Calculated properties

* reaction 1/2 [RuCl2(CO)3]2(g) + 1/2 Si2H6(g) → Ru(s) + SiCl2(g) + 3 CO(g) + 3/2 H2(g): ωB97M(2) with measured sublimation enthalpies (remark: the same calculation in ωB97M-V missed its lab check) reaction enthalpy at 298 K 2.38 eV
* conversion of one MoF$_{6}$(g) with 3 CH$_{3}$CH(CH$_{3}$)OH(g) to Mo(s), releasing 3 CH$_{3}$C(CH$_{3}$)O(g) and 6 HF(g): CCSD(T) with measured sublimation enthalpies reaction enthalpy at 298 K 0.79 eV
* reaction 1/2 [RhCl(CO)2]2(g) + 1/3 H2(g) → Rh(s) + 2 CO(g) + 2/3 HCl(g) + 1/3 Cl(g): ωB97M(2) with measured sublimation enthalpies (remark: the same calculation in ωB97M-V missed its lab check) reaction enthalpy at 298 K 1.84 eV